formula & functional & remark & result \\
\hline
Ag-doped stepped Rh(211) (one dopant atom on the Rh site 0.7 Å below the surface) & r2SCAN+rVV10 on rescaled rev-vdW-DF2 geometries & the same calculation in rev-vdW-DF2 missed its lab check on pure metals; the slab may have a lower magnetic state & reaction energy ΔE for host + Ag(s) → Ag-substituted host + Rh(s) 0.10 eV; energy of the impurity at this site relative to the same kind of site 4.5 Å deep (negative means more stable here) -1.08 eV \\
Ge-doped stepped Ru(10-15) (one dopant atom on the Ru site 2.3 Å below the surface) & rev-vdW-DF2 & this method missed its lab check on pure metals & reaction energy ΔE for host + Ge(s) → Ge-substituted host + Ru(s) -0.08 eV; energy of the impurity at this site relative to the same kind of site 3.9 Å deep (negative means more stable here) -0.32 eV \\